| crystal | symmetry | functional | calculated band gap [eV] |
|---|---|---|---|
| RhPd₃Zn₄ | P4/mmm, no. 123 | DFT-HSE06 | 0.00 |
| Rb₂LiInBr₂Cl₄ | P-1, no. 2 | DFT-PBEsol | 3.13 |